Calculated properties

At the HSE06+D3 level, In7GaSe4S4 [P3m1] (P = 0.5 GPa) shows a volume change of -2.088 %.
According to r2SCAN, MoCo2Ti [I4/mmm] (P = 5 GPa) has a volume change of -2.071 %.
According to HSE06, KLuO2 [P63/mmc] (P = 5 GPa) has a volume change of -4.832 %.
According to r2SCAN, AgCuIn [P-6m2] (P = 3 GPa) has a volume change of -2.797 %.
According to r2SCAN+D3(BJ), MgCu2F12 [P-4m2] (P = 1 GPa) has a volume change of -2.928 %.
At the r2SCAN level, Ti3MoAl2 [P4/mmm] (at 4 GPa) shows a volume change of -2.796 %.
At the r2SCAN level, In6AlP3As4 [R3m] (P = 1 GPa) shows a volume change of -1.313 %.
According to r2SCAN, TiAgAl3 [P3m1] (P = 15 GPa) has a volume change of -11.46 %.
According to r2SCAN, Ag3Cu2NiSn2 [R3m] (P = 8 GPa) has a volume change of -6.070 %.
According to PBEsol, Mg2GdAg [I4/mmm] (P = 1.5 GPa) has a volume change of -2.676 %.
According to HSE06, Sr2BiSbO6 [R-3] (P = 4 GPa) has a volume change of -2.800 %.
According to r2SCAN+D3(BJ), Sb3Te4 [R-3m] (P = 1.5 GPa) has a volume change of -3.880 %.
At the PBEsol level, diiron boride [I4/mcm] (P = 1.5 GPa) shows a volume change of -0.619 %.
According to r2SCAN+rVV10, C6H18Cr2N12 [R-3] (at 4 GPa) has a volume change of -13.26 %.
According to r2SCAN, Au2InBi2 [P63/mmc] (P = 2 GPa) has a volume change of -2.502 %.
According to r2SCAN+rVV10, GeSiC2 [R3m] (at 3 GPa) has a volume change of -3.613 %.
At the r2SCAN+rVV10 level, rhombohedral boron nitride (P = 4.5 GPa) shows a volume change of -8.085 %.
According to PBEsol, Sc2In2GaN5 [R3m] (at 5 GPa) has a volume change of -2.346 %.
At the HSE06+D3 level, carbon dioxide [P42/mnm] (P = 3 GPa) (remark: doubtful: two programs disagree under rVV10) shows a volume change of -18.70 %.
According to HSE06, tellurium [R-3] (P = 0.5 GPa) has a volume change of -6.788 %.
According to r2SCAN, Zr2MnZn [P4/mmm] (at 2.5 GPa) has a volume change of -1.776 %.
At the r2SCAN level, Ti3Mo4 [I4/mmm] (P = 10 GPa) shows a volume change of -4.912 %.
According to PBEsol, Ti2Co3Ni2Al3 [P4mm] (P = 4 GPa) has a volume change of -2.018 %.
According to r2SCAN, Pt2In [P63/mmc] (P = 15 GPa) has a volume change of -6.462 %.
According to r2SCAN, Pt3Pd2Cu [P-3m1] (P = 6 GPa) has a volume change of -2.480 %.
According to r2SCAN, In6N4PAs [P3m1] (P = 2 GPa) has a volume change of -1.938 %.
At the PBEsol level, Pd3Pt2Ni3 [R3m] (P = 4 GPa) shows a volume change of -1.678 %.
According to rVV10, C17H13F3O5S [P-1] (P = 0.5 GPa) has a volume change of -3.442 %.
At the r2SCAN level, HfFeAl5 [P4/mmm] (P = 5 GPa) shows a volume change of -3.663 %.
According to r2SCAN, BaLaTi2O6 [P4/mmm] (P = 10 GPa) has a volume change of -4.680 %.
At the PBEsol level, cadmium metagermanate [R-3c] (P = 20 GPa) shows a volume change of -7.953 %.
At the r2SCAN level, TaNb4N5 [R-3m] (P = 4.5 GPa) shows a volume change of -1.339 %.